Simulation summary

At the r2SCAN on r2SCAN+rVV10 geometries level, a surface Al atom (bonded to 5 O; 1.5 Å below the adsorbate-free surface's top heavy atom) beside intact adsorbed BCl3 on bare α-Al2O3(0001) (coverage 0.73 per nm²) (remark: at best metastable, as a reacted form is lower; a bond of the surface opens) shows a ground-state QTAIM charge of Al of 2.50 e and a Bader charge of Al with the core hole (hole charge included) of 2.96 e.